Simulation summary

When InAl<sub>2</sub>Co<sub>6</sub>Zr<sub>3</sub> (Immm, #71) is calculated with PBEsol, the ΔH<sub>f</sub> is -0.46 eV atom⁻¹. We ran optB88-vdW on HfZr3Ga4 (Cm) (remark: doubtful: it includes the strain energy of another functional's geometry) and found that its ΔH<sub>f</sub> is -0.60 eV atom⁻¹. We ran LDA on Zn<sub>3</sub>RhPt<sub>2</sub>Zr<sub>3</sub> (P-62m, #189) (remark: doubtful: it includes the strain energy of another functional's geometry) and found that its ΔH<sub>f</sub> is -0.76 eV atom⁻¹. When LuCsSe<sub>2</sub> (P-3m1, #164) is calculated with MS0, the ΔH<sub>f</sub> is -1.76 eV atom⁻¹. We ran MS-PBEl on Ca<sub>3</sub>BeO<sub>4</sub> (I-42m, #121) and found that its ΔH<sub>f</sub> is -2.55 eV atom⁻¹. We ran PET-OMat-S (machine-learned potential) on NbZrHf<sub>2</sub>N<sub>4</sub> (P4mm, #99) and found that its ΔH<sub>f</sub> is -1.61 eV atom⁻¹. When AgPdTi<sub>2</sub> (Fm-3m, #225) is calculated with r2SCAN, the ΔH<sub>f</sub> is -0.16 eV atom⁻¹. We ran r²SCAN+SOC on CdAg<sub>2</sub>SiTe<sub>4</sub> (I-42m, #121) (remark: doubtful: it includes the strain energy of another functional's geometry) and found that its ΔH<sub>f</sub> is -0.21 eV atom⁻¹.